Computed values

Q: What does HISS give for the (110) EuHg surface [Pm-3m] (d_slab = 10.7 Å) (remark: doubtful)?
A: The D(E) averaged from about 0.2 eV below to about 0.2 eV above E_F is 0.609 states/eV per atom.